Compound; Space group; Case; Method; Remark; Calculated band gap Eg [eV]
LaAlTe3; #156; -; B3PW91; -; 1.42
RuNi; P4/mmm; on the lattice of RuIr; DFT-PBE; -; 0.00
Mo4Cr4CN7; P3m1; +0.8% biaxial strain in the (0001) plane; DFT-PBE; doubtful; 0.00
TaNi3Cu3Ga; #47; -0.8% uniaxial strain along [100]; DFT-PBEsol; -; 0.00